Calculations on hexagonal Ba1 Mo1 Se3 (space group P63/mmc, hexagonal) with r2SCAN (remark: doubtful) yield a density of states within about 0.2 eV of the Fermi level of 0.390 states/eV per atom.

With optPBE-vdW, we obtain for monoclinic bismuth selenide iodide (space group P21/m, monoclinic) a mean electron mass of 0.24 m_e.

With PBEsol, we obtain for Pb2SnHgSe4 (space group P2/m) a density of states within about 0.2 eV of the Fermi level of 0.153 states/eV per atom.

With LAK, we obtain for cubic F1 N1 Si2 Zn6 (space group Fm-3m, cubic) (remark: doubtful: it includes the strain energy of another functional's geometry) an energy of formation of 0.19 eV/atom.

Calculations on rhombohedral thorium nitride fluoride (space group R-3m, rhombohedral) with SevenNet-0 (machine-learned potential) yield a shear modulus (Hill average) of 46.69 GPa, a Young's modulus (Hill average) of 122.9 GPa, an elastic constant C11 of 216.0 GPa, an elastic constant C12 of 108.1 GPa, an elastic constant C13 of 68.33 GPa and an elastic constant C33 of 131.5 GPa.

With PBEsol, we obtain for tetragonal Al2 Co1 Cu1 (space group I4/mmm, tetragonal) (+2% uniaxial strain along [110]) a density of states within about 0.2 eV of the Fermi level of 0.482 states/eV per atom, an energy relative to the unstrained cell of 1.694 meV/atom and a uniaxial stress, positive in tension of 2.072 GPa.

Calculations on orthorhombic Cd1 Mn1 O1 S1 (space group Pmmn, orthorhombic) (spins up-up-down-down) with r2SCAN yield a density of states within about 0.4 eV of the Fermi level of 0.321 states/eV per atom, a largest spin moment on one atom of 3.747 μB and an energy relative to the parallel start of 57.58 meV per Mn atom.

With r2SCAN, we obtain for monoclinic Ti2 V6 Zr1 (space group C2/m, monoclinic) (at 15 GPa) a density of states within about 0.2 eV of the Fermi level of 1.375 states/eV per atom.

Calculations on tetragonal In4 Li1 Y5 (space group P4/mmm, tetragonal) (at 4 GPa) with PBEsol yield a density of states within about 0.2 eV of the Fermi level of 0.645 states/eV per atom.

Calculations on orthorhombic ordered Ta3Al0.5Ga0.5 (space group Amm2, orthorhombic) with r2SCAN (remark: doubtful: two programs disagree under PBEsol) yield an extinction coefficient at 589 nm of 3.374 and an extinction coefficient at 193 nm of 2.386.

Calculations on cubic Al4 Pt1 Rh3 (space group Im-3m, cubic) with WC yield a density of states within about 0.2 eV of the Fermi level of 0.535 states/eV per atom.

Calculations on trigonal S2 Se2 V1 Zr1 (space group P-3m1, trigonal) with revTPSS yield a largest spin moment on one atom of 1.186 μB.

With LDA, we obtain for rocksalt indium monoarsenide (at 1 GPa) a density of states within about 0.2 eV of the Fermi level of 0.532 states/eV per atom, a mean Fermi velocity of 8.966 10⁵ m/s, a shear modulus (Hill average) of 33.46 GPa, a Young's modulus (Hill average) of 88.52 GPa, an elastic constant C11 of 173.9 GPa and an elastic constant C12 of 38.02 GPa. Experiment gives InAs (F-43m) at ambient pressure a shear modulus of 30.5 GPa (isotropic average) and a Young's modulus of 76 GPa (polycrystal).

With PET-MAD-S 1.6 (machine-learned potential), we obtain for tetragonal Au1 Ga1 Mg2 Se4 (space group I-42m, tetragonal) (remark: without LO-TO splitting) a top optical phonon of 283 cm-1.

With r2SCAN, we obtain for tetragonal Bi1 F1 Pb1 Se2 (space group P4/nmm, tetragonal) (on the lattice of BaBiSe2F) an onset of strong absorption (10 per μm) of 1.305 eV, a reflectance at 589 nm of 50.22 %, a refractive index at 589 nm of 3.503, an extinction coefficient at 589 nm of 2.805, a refractive index at 193 nm of 1.136 and an extinction coefficient at 193 nm of 1.638.

Calculations on C16H16N2S4 (space group P-1) (at 2 GPa) with HSE06+D3 (remark: doubtful) yield a hole mass (harmonic mean over directions) of 3.793 m_e.

Calculations on orthorhombic Al2 Co3 Mn1 (space group Cmmm, orthorhombic) (at 8 GPa) with PBEsol+DMFT yield a largest lasting moment of a d shell in the paramagnet of 3.119 μB and a largest instantaneous moment of a d shell of 3.365 μB.

With MACE-MPA-0 (machine-learned potential), we obtain for tetragonal C2 Cr1 N3 Ti4 (space group I4mm, tetragonal) (remark: not the ground state) a volume of 9.5 Å³/atom.

Calculations on monoclinic Ba4 I2 Pb1 Se1 (space group P2/m, monoclinic) with PET-OMat-S+D3(BJ) (machine-learned potential) yield a volume of 43.0 Å³/atom.

Calculations on monoclinic Hf1 S1 Te5 Zr2 (space group Cm, monoclinic) with vdW-DF3-opt1 yield a calculated band gap of 0.00 eV.

Calculations on monoclinic C1 Ge2 Mo1 W1 Y2 (space group Cm, monoclinic) (-3% uniaxial strain along [001]) with r2SCAN yield an energy relative to the unstrained cell of 8.468 meV/atom and a uniaxial stress, positive in tension of -4.901 GPa.

With PET-MAD-S 1.6+D3(BJ) (machine-learned potential), we obtain for Li5HF4 (space group R-3m) (+1.5% biaxial strain in the (0001) plane) an energy relative to the unstrained cell of 1.783 meV/atom and a mean in-plane stress, positive in tension of 2.376 GPa.

Calculations on monoclinic tungsten(V) oxide (space group C2/c, monoclinic) (-3% biaxial strain in the (001) plane, other dimensions held) with r2SCAN yield a mean distance to the nearest neighbour of 1.871 Å, a shortest distance from W to its first shell of neighbours of 1.842 Å and a longest distance from W to its first shell of neighbours of 2.076 Å.

Calculations on Co7Fe (space group Imm2) with MACE-MPA-0 (machine-learned potential) (remark: without LO-TO splitting) yield a top optical phonon of 230 cm-1.